First-principles data

We ran r2SCAN on NbCuCl6 in R-3, no. 148 and found that its volume is 22.6 Å³ per atom.
We ran r2SCAN+rVV10 on lead metavanadate in C2/m, no. 12 and found that its volume is 14.5 Å³ per atom.